Crystal, Space group, System, Method, Remark, ¹¹⁹Sn isotropic hyperfine parameter [MHz], Axial component b of the tin-119 hyperfine tensor (A∥ = A_iso + 2b) [MHz]
rutile SnO2, P42/mnm, "Hg on Sn's site, charge 0, spin 1, about D2h symmetry, nucleus: Sn with 6 O at 2.05 to 2.07 Å, 3.75 Å from the atom with the most spin, mean of 4 alike", PBEsol on HSE06 geometries, the isotropic part lacks core polarization, 27.0, -1.81